At the r2SCAN+rVV10 level, a two-dimensional (2D) nanosheet of Mo$_2$S$_2$SeTe shows an absorbed-to-incident intensity ratio I$_{abs}$/I$_0$ at 589 nm (free-standing film) of 7.374 % and an absorbed-to-incident intensity ratio I$_{abs}$/I$_0$ at 193 nm (free-standing film) of 14.33 %.